Computed values

RPBE//rev-vdW-DF2 predicts that the reaction NH3* + I* → NH2* + HI* on Al/Ir-terminated IrAl(110) has an activation barrier with respect to the separately adsorbed reactants of 1.84 eV.
r2SCAN+rVV10//rev-vdW-DF2 gives the reaction Mo(acac)* + O* → Mo(CH3C(O)CHC(CH2)O)* + OH* on Mo(321) (acac: acetylacetonate) (remark: the same calculation in rev-vdW-DF2 missed its lab check; the barrier may be too low, as DFT didn't follow the whole path) an activation barrier with respect to the separately adsorbed reactants of 1.25 eV.